{"compound": "CaGeIrO6", "space_group": "#149", "method": "DFT (r2SCAN)", "remark": "the magnetic order is undecided", "magnetic moment per atom [μB/atom]": 0.0}